{"formula": "gas-phase reaction TaI5 + HBr → TaBrI4 + HI", "xc": "ωB97X-D3(BJ)", "S(products) − S(reactants) at 298 K and 1 bar [J/(mol K)]": 7.6, "ZPE correction to ΔH_rxn [kJ mol⁻¹]": -1.3}
{"formula": "ZnInGaO4", "sg": "R3m", "case": "zinc-site lead (PbZn), ordered model, charge +2, no free-carrier scattering, 1e20 defects/cm³, averaged over directions", "xc": "PBEsol (partly with r2SCAN force constants) + T-matrix and Boltzmann transport", "remark": "the same calculation in r2SCAN missed its lab check on dopants that give free carriers; the defect's scattering is probably a little low; the real, disordered material conducts heat much less well", "κ_lat(200 K) [W/mK]": 24.1, "κ_lat(400 K) [W/mK]": 11.9, "κ_lat(600 K) [W/mK]": 8.09}
{"formula": "freestanding (100)-oriented ZrO2 thin film 3 cation layers thick, cut from the ferroelectric orthorhombic Pca2_1 phase", "case": "polar axis c, bare", "xc": "r2SCAN on r2SCAN+rVV10 geometries", "remark": "not checked against measurements; it may have no barrier to the lower form; only metastable", "surface energy per unit area (mean of both faces) [J/m²]": 1.91, "excess energy over the monoclinic bulk crystal (space group P21/c) [meV per cation]": 1070.5, "absolute vacuum-level difference between the two surfaces [eV]": 0.23}
{"formula": "gaseous Fe(CO)2(NO)2", "case": "name: dicarbonyldinitrosyliron", "xc": "binary-encounter-Bethe (BEB) theory on Hartree-Fock orbitals with an ωB97M-V threshold", "remark": "not checked against measurements; its ionization threshold is unsure; spin-contaminated", "total electron ionization cross section at 10 eV [Å²]": 0.111, "total electron ionization cross section at 12 eV [Å²]": 0.433, "total electron ionization cross section at 15 eV [Å²]": 1.06, "total electron ionization cross section at 20 eV [Å²]": 2.47, "total electron ionization cross section at 30 eV [Å²]": 6.16, "total electron ionization cross section at 50 eV [Å²]": 10.3}
{"formula": "substitutional H on an O site in amorphous indium magnesium oxide (In/Mg = 5/1)", "case": "Fermi level at the conduction band minimum, against ½O2 and ½H2", "xc": "DD-PBE0", "remark": "a learned potential made the glass; not checked against measurements; only 6 of 12 sites gave a value; some of its traps are shallow in r2SCAN, and may ionise in a larger cell", "site-to-site standard deviation of the formation energy in charge state -1 [eV]": 0.82}
{"formula": "one argon atom introduced into the amorphous Ti35Si22N43 structure", "case": "in one cell, at the highest saddle of the easiest endless path, with nearby atoms Ti 2.49, N 2.51, Ti 2.52, N 2.56, Si 2.56, Si 2.63, N 2.68, N 2.68, N 2.78, Ti 3.00 Å away", "xc": "r2SCAN", "remark": "a learned potential made the glass", "partial charge on argon from Bader analysis [e]": -0.16, "approximate partial atomic volume of argon [Å3]": 22.0, "change in the cell's magnetic moment on adding Ar [Bohr magnetons]": -1.03, "maximum atomic displacement in the host (occurring for N) [Å]": 1.34}
{"formula": "anatase TiO2", "case": "oxygen-site nitrogen (NO), net spin 1 μB at charge +2 and 0 μB at charge +1, in a metastable form at charge +1", "xc": "DD-r2SCAN + one-dimensional multiphonon theory with HSE06 coupling", "remark": "one charge is never the lowest (negative U); it has rearranged away from the named sites; a lower electronic state was found; one vibration describes it poorly; the host also self-traps holes; such values missed their lab check badly, and real capture can be far faster", "direct nonradiative multiphonon hole capture cross section at T = 300 K, initial charge state +1 [cm²]": 4.2e-23}
{"formula": "diamond (C)", "case": "vacancy-assisted diffusion of substitutional tellurium on carbon sites, path: the lowest for long-range travel, charge 0", "xc": "r2SCAN", "remark": "depends on the cell's size; a rival form or path lies close; this method missed its lab check", "energy barrier to migration with the cell volume changed hydrostatically by -1.5% [eV]": 10.852, "energy barrier to migration with the cell volume changed hydrostatically by +1.5% [eV]": 10.563, "migration energy at -2% biaxial strain in the (001) plane for the most favorable orientation [eV]": 10.547, "migration energy at +2% biaxial strain in the (001) plane for the most favorable orientation [eV]": 9.759, "E_m under [110] uniaxial stress at -1% strain (most favourable orientation) [eV]": 10.499, "E_m under [110] uniaxial stress at +1% strain (most favourable orientation) [eV]": 10.519}
{"formula": "monoclinic Ga2O3", "case": "gallium-site molybdenum (MoGa), charge 0, spin 3/2, on the Ga site with 6 O at a mean 2.00 Å, about Cs symmetry, nucleus: Ga with 4 O at 1.83 to 1.87 Å, 3.43 Å from the atom with the most spin, mean of 2 alike", "xc": "HSE06", "remark": "the isotropic part lacks core polarization", "gallium-69 contact hyperfine constant [MHz]": 13.4, "axial hyperfine coupling constant b of ⁶⁹Ga (with A∥ = a + 2b) [MHz]": 0.69}
{"formula": "interstitial carbon near the interfaces of SiO2 with the two polar faces of 4H-SiC (model 3)", "case": "4.9 Å into the amorphous SiO2 from interface 1, the Si face, (0001), of 4H-SiC against SiO2, bonded to 1 O + 1 Si at charge +2, bonded to 1 O + 2 Si at charge -1", "xc": "r2SCAN", "remark": "one site in one model; one charge is only metastable; includes a wider rearrangement of the stack; the defect moves or rebonds away from this site; not converged with the cell's size; its depth differs with its charge; the same calculation in HSE06 missed its lab check", "ε(+2/0) − E_VBM, 4H-SiC [eV]": -0.02}
{"formula": "amorphous indium gallium zinc oxide with an atomic ratio of In:Ga:Zn = 5:1:3", "case": "In atom (bonded to 6 O; 3.72 Å from the defect) at an O vacancy (charge +2; the missing O was bonded to 3 In and 1 Zn; nearest metals Zn at 2.1 Å, In at 2.5 Å, In at 2.6 Å, In at 2.8 Å and Zn at 3.1 Å)", "xc": "HSE06 on r2SCAN geometries", "remark": "such values missed their lab check, which had only other elements; a learned potential made the glass; includes a lasting rearrangement of the glass", "C_Q (e²qQ/h) of ¹¹⁵In [MHz]": -255}
{"formula": "anatase TiO2 (I41/amd) with H on 1.56% of the O sites (9.1×10²⁰ cm⁻³)", "case": "periodic array of neutral dopants, at the undoped r2SCAN lattice, no spin-orbit coupling", "xc": "r2SCAN", "remark": "the same calculation in HSE06 missed its lab check", "optical effective mass along the c axis (undoped host, rigid bands, same electron concentration) [m₀]": 6.14, "m_opt,⊥c (undoped host, RBA, matched electron concentration) [m₀]": 0.615}
{"formula": "hydroxylated m-HfO2(-111) slab with 2.3 singly coordinated and 2.3 bridge-bonded OH groups per nm² of surface", "case": "surface Hf atom (bonded to 7 O; 1.5 Å below the adsorbate-free surface's top heavy atom) beside intact adsorbed Ti(OMe)4, coverage 0.76 per nm²", "xc": "HSE06 ΔSCF on r2SCAN+rVV10 geometries", "remark": "its lab check passed, but had no case like this; its calibration, in a metal, may not carry over; a bond of the surface opens; less sure for a transition metal in a compound", "Hf 4f7/2 core-level binding energy (CLBE, from the surface's pre-adsorption vacuum level, aligned to one measured peak) [eV]": 21.17}
{"formula": "a-Si2N2O", "case": "reaction Si-N + CH3OH → Si-OCH3 + H-N of one molecule with one Si-N bond, at one 1.73 Å bond picked for a low transition state, with the attacked Si bonded to 1 O and 3 N, and the leaving N to 3 Si at angles of 93° and 156° to the bond", "xc": "r2SCAN+rVV10", "remark": "a learned potential made the glass; the attacked bond doesn't fully break", "ZPE correction to the reaction energy (from the gas-phase molecule and pristine glass) [eV]": 0.12}
{"formula": "Cu", "sg": "Fm-3m", "case": "Ta-P pair (Ta on Cu's site and P on Cu's site), 108-site supercell", "xc": "RPBE on rescaled r2SCAN geometries", "remark": "the same calculation in r2SCAN missed its lab check on indium's pairs in Cu and Ag", "binding energy of the lowest-energy configuration found (positive = attractive) [eV]": 0.356}
{"formula": "(0001) surface of β-Si3N4 bearing 6.0 NH2 and 6.0 NH per square nanometer", "case": "band of the scissor of NH2 bonded to Si (4 modes per cell) at the reacting site before the step N-H* + HfCl4 → N-HfCl3* + HCl, 1.5 nm² cell", "xc": "r2SCAN+rVV10", "remark": "such values missed their lab check in r2SCAN+rVV10", "intensity-weighted band centre (harmonic) [1/cm]": 1531, "harmonic band position after H → D exchange [1/cm]": 1150}